Computed values

Formula; Case; Functional; Remark; Calculated band gap at Γ of the host cell before the molecule is added [eV]
amorphous Hf2Si2O5N2; reaction Hf-O + HBr → Hf-Br + H-O of one molecule with one Hf-O bond, at one 2.27 Å bond picked as typical, with the attacked Hf bonded to 5 O and 2 N, and the leaving O to 3 Hf at angles of 101° and 106° to the bond; PBE0-D3(BJ) on r2SCAN+rVV10 geometries; a learned potential made the glass; 5.32